Calculated properties

FeB-type YNi, sheared by +2.25% between the [010] and [001] axes by DFT (PBE) → density of states within about 0.2 eV of the Fermi level 0.752 states/eV per atom, energy relative to the unstrained cell 1.111 meV/atom, shear stress 0.848 GPa
HgB$_{2}$CSn (space group No. 31), at the lattice parameters of HgB$_{2}$CGe by DFT (PBEsol) → density of states within about 0.2 eV of the Fermi level 0.282 states/eV per atom
Mn3Zn2Tl (space group P4/mmm) by DFT (PBEsol) → density of states within about 0.2 eV of the Fermi level 0.685 states/eV per atom, spin polarisation near the Fermi level -43.28 %, largest spin moment on one atom 3.490 μB
Mo$_{3}$Mn$_{3}$IrPt (space group No. 6), ε$_{biax}$ = +1.5% in the (001) plane by vdW-DF-C09 → density of states within about 0.2 eV of the Fermi level 1.153 states/eV per atom